With DFT (r2SCAN), we obtain for Bi2ErO4Cl in P4/mmm an electronic contribution to the dielectric constant of 5.06, a lattice contribution to the permittivity ε_latt of 18.3, a refractive index of 2.25, a birefringence magnitude of 0.140, a sub-gap reflectivity R of 0.148 and an α_el of 18.1 Å³ per formula unit. Calculations on IrCuSr3O6 in C2/c with hybrid DFT (HSE06) yield an electronic contribution to the dielectric constant of 4.35, a refractive index of 2.09, a birefringence magnitude of 0.230, a sub-gap reflectivity R of 0.124 and an α_el of 19.1 Å³ per formula unit. With DFT (r2SCAN), we obtain for Sr2CN2Cl2 in C2/m an electronic contribution to the dielectric constant of 2.95, a lattice contribution to the permittivity ε_latt of 3.95, a refractive index of 1.72, a birefringence magnitude of 0.202, a sub-gap reflectivity R of 0.070 and an α_el of 14.0 Å³ per formula unit. Calculations on GaNiAgF6 in P-31c with hybrid DFT (HSE06) yield an electronic contribution to the dielectric constant of 2.26, a refractive index of 1.50, a birefringence magnitude of 0.033, a sub-gap reflectivity R of 0.040 and an α_el of 8.57 Å³ per formula unit. Calculations on SnMn2F8 in C2/m with r²SCAN+U and HSE06 yield an electronic contribution to the dielectric constant of 2.33, a lattice contribution to the permittivity ε_latt of 7.99, a refractive index of 1.53, a birefringence magnitude of 0.026, a sub-gap reflectivity R of 0.043 and an α_el of 10.2 Å³ per formula unit. With hybrid DFT (HSE06), we obtain for NiN2O6 in Pa-3 an electronic contribution to the dielectric constant of 2.79, a refractive index of 1.67, a birefringence magnitude of 0.000, a sub-gap reflectivity R of 0.063 and an α_el of 9.06 Å³ per formula unit. Calculations on BaP3 in C2/m with hybrid DFT (HSE06) yield an electronic contribution to the dielectric constant of 8.25, a refractive index of 2.87, a birefringence magnitude of 0.282, a sub-gap reflectivity R of 0.234 and an α_el of 16.6 Å³ per formula unit. With hybrid DFT (HSE06), we obtain for RhNaRb2F6 in Fm-3m an electronic contribution to the dielectric constant of 2.25, a refractive index of 1.50, a birefringence magnitude of 0.000, a sub-gap reflectivity R of 0.040 and an α_el of 10.7 Å³ per formula unit.